At the r2SCAN meta-GGA level, Ni6Ga2C (Fm-3m) shows a theoretical density of 8.74 g/cm^3, an energy relative to competing phases of 19 meV/atom, a cohesive energy Ec of 4.81 eV/atom and a DOS at EF of 0.75 per eV per atom.